Simulation summary

Task: estimate the HSE06@PBE result for NaLuS2 in R-3m, #166 (+1.2% [1-100]/[11-20] shear strain).
Answer: calculated energy gap 3.38 eV